compound & space group & case & functional & remark & result \\
\hline
Lu$_{4}$Zr$_{4}$O$_{3}$ & I4/mmm, no. 139 & non-spin-polarized & DFT-r2SCAN & - & ρ$_{calc}$ 9.15 g/cm³; atomisation energy per atom 5.99 eV atom⁻¹; DOS at E$_{F}$ 0.842 per eV per atom \\
SrUTi$_{2}$O$_{6}$ & Pmn2$_{1}$, no. 31 & - & DFT-r2SCAN & - & ρ$_{calc}$ 7.18 g/cm³; ΔE vs. competing phases 34 meV/atom; atomisation energy per atom 6.72 eV atom⁻¹; DOS at E$_{F}$ 0.25 per eV per atom \\
Cs2Rb2NiO5 & P-1 & - & r²SCAN+U & the magnetic order is undecided & magnetic moment per atom 0.10 μB/atom \\
AgBeSiP5 & I-4 & - & HSEsol & - & calculated bandgap 0.68 eV \\
ScVN$_{2}$ & R$\bar{3}$m, no. 166 & - & DFT-r2SCAN & - & formation energy from the elements -1.71 eV atom⁻¹ \\
CoTi$_{2}$S$_{4}$ & C2/m, no. 12 & - & DFT-r2SCAN & - & maximum local magnetic moment 1.76 Bohr magnetons; μ$_{0M}$ 0.00 T; absolute DOS spin polarization at E$_{F}$ 0.0 %; energy by which FM order is favored over the best competing order -26 meV per magnetic atom \\
LuSn$_{2}$NbO$_{6}$ & R3m, no. 160 & - & DFT-r2SCAN & - & formation energy from the elements -2.46 eV atom⁻¹ \\
PrPtIn & Pnma, no. 62 & - & DFT-PBE & 4f moments left out & magnetic moment per atom 0.00 μB/atom \\